Zn2Mg2SSe3 (space group R3m) by LDA+U → atomic volume 22.4 A^3/atom
GaMn2AgTe4 (space group I-42m) by r²SCAN (remark: not the ground state) → largest single-site spin moment (m_max) 4.551 μB
Au3Co (space group P4/mmm) by PBEsol (remark: not the ground state) → B_0 178 GPa
CaPtPb2O6 (space group Cmmm) by r²SCAN → atomic volume 14.1 A^3/atom